{"formula": "heavily selenium-doped SiGe (F-43m, 1.5×10²¹ dopant atoms/cm³ on 6.25% of the germanium sites)", "case": "ordered alloy, periodic array of neutral dopants, at the undoped r2SCAN lattice, no spin-orbit coupling", "xc": "TASK on r2SCAN geometries", "remark": "not checked against measurements; its carriers are neither clearly free nor bound; the conduction band edge is ill-defined", "dopant-induced shift of the lowest CBM sublevel [eV]": -0.455, "spectral weight of the lowest CBM-derived level [%]": 56, "doping-induced shift of the second-lowest level of the split conduction band edge [eV]": 0.243, "spectral weight of the second-lowest CBM-derived level [%]": 40}
{"formula": "heavily oxygen-doped BAs (F-43m, 1.1×10²¹ dopant atoms/cm³ on 3.12% of the arsenic sites)", "case": "periodic array of neutral dopants, at the undoped r2SCAN lattice, site symmetry mm2, no spin-orbit coupling", "xc": "TASK on r2SCAN geometries", "remark": "not checked against measurements; another form is close in energy, and other methods may prefer it", "doping-induced energy shift of the lowest sublevel of the split minority-spin conduction band minimum [eV]": -0.218, "spectral weight of the lowest component of the split conduction band minimum in the minority-spin channel [%]": 37, "energy shift on doping of the second-lowest component of the split conduction band minimum in the minority-spin channel [eV]": 0.091, "host CBM character of the second-lowest CBM-derived minority-spin level [%]": 23, "change on doping of the energy of the third-lowest level split off the conduction band edge, minority-spin channel [eV]": 0.415, "minority-spin weight of the third-lowest level split from the CBM [%]": 35}
{"formula": "2H-WSe2 (P63/mmc) with 6.25% of the Se atoms replaced by O (2.0×10²¹ cm⁻³)", "case": "bulk layered crystal, periodic array of neutral dopants, at the undoped r2SCAN+rVV10 lattice, no spin-orbit coupling", "xc": "LAK on r2SCAN+rVV10 geometries", "remark": "not checked against measurements", "dopant-induced shift of the lowest CBM sublevel [eV]": -0.065, "spectral weight of the lowest CBM-derived level [%]": 8, "doping-induced shift of the second-lowest level of the split conduction band edge [eV]": 0.074, "spectral weight of the second-lowest CBM-derived level [%]": 51, "shift of the third-lowest component of the split CBM relative to the undoped CBM [eV]": 0.154, "w3 of the split conduction band minimum [%]": 14}
{"formula": "P-4m2 phase of GaAlAs2 with oxygen substituted for 1.56% of its arsenic atoms (3.4×10²⁰ dopants per cm³)", "case": "ordered alloy, periodic array of neutral dopants, at the undoped r2SCAN lattice, site symmetry mm2, no spin-orbit coupling", "xc": "LAK on r2SCAN geometries", "remark": "not checked against measurements; another form is close in energy, and other methods may prefer it", "lowest majority-spin CBM sublevel shift (doped minus undoped) [eV]": -0.284, "lowest majority-spin CBM sublevel spectral weight [%]": 9, "shift of the second-lowest majority-spin component of the split CBM relative to the undoped CBM [eV]": 0.070, "spectral weight of the second-lowest level into which the conduction band edge splits, majority spin [%]": 76}
{"formula": "3C polytype of SiC (F-43m) with indium substituting for 6.25% of the carbon at a dopant density of 3.0×10²¹ cm⁻³", "case": "periodic array of neutral dopants, at the undoped r2SCAN lattice, no spin-orbit coupling", "xc": "DFT (r2SCAN)", "remark": "not checked against measurements; the conduction band edge is ill-defined", "doping-induced energy shift of the lowest sublevel of the split minority-spin conduction band minimum [eV]": -0.598, "spectral weight of the lowest component of the split conduction band minimum in the minority-spin channel [%]": 26, "energy shift on doping of the second-lowest component of the split conduction band minimum in the minority-spin channel [eV]": 0.348, "host CBM character of the second-lowest CBM-derived minority-spin level [%]": 63}
{"formula": "GaAlAs2 (P-4m2) with Se on 1.56% of the As sites (3.4×10²⁰ cm⁻³)", "case": "ordered alloy, periodic array of neutral dopants, at the undoped r2SCAN lattice, no spin-orbit coupling", "xc": "LAK on r2SCAN geometries", "remark": "not checked against measurements", "dopant-induced shift of the lowest CBM sublevel [eV]": -0.090, "spectral weight of the lowest CBM-derived level [%]": 42, "doping-induced shift of the second-lowest level of the split conduction band edge [eV]": -0.025, "spectral weight of the second-lowest CBM-derived level [%]": 49}
{"formula": "Mo:MgZnO2 (Pmc2₁) at [Mo] = 6.6×10²⁰ cm⁻³, i.e. 3.12% of the Mg sites", "case": "ordered alloy, periodic array of neutral dopants, at the undoped r2SCAN lattice, site symmetry 1, no spin-orbit coupling", "xc": "LAK on r2SCAN geometries", "remark": "not checked against measurements; another form is close in energy, and other methods may prefer it", "lowest majority-spin CBM sublevel shift (doped minus undoped) [eV]": -0.337, "lowest majority-spin CBM sublevel spectral weight [%]": 20, "shift of the second-lowest majority-spin component of the split CBM relative to the undoped CBM [eV]": 0.020, "spectral weight of the second-lowest level into which the conduction band edge splits, majority spin [%]": 78}
{"formula": "3C polytype of SiC (F-43m) with zinc substituting for 3.12% of the carbon at a dopant density of 1.5×10²¹ cm⁻³", "case": "periodic array of neutral dopants, at the undoped r2SCAN lattice, no spin-orbit coupling", "xc": "LAK on r2SCAN geometries", "remark": "not checked against measurements", "doping-induced energy shift of the lowest sublevel of the split minority-spin conduction band minimum [eV]": -0.096, "spectral weight of the lowest component of the split conduction band minimum in the minority-spin channel [%]": 30, "energy shift on doping of the second-lowest component of the split conduction band minimum in the minority-spin channel [eV]": 0.173, "host CBM character of the second-lowest CBM-derived minority-spin level [%]": 65}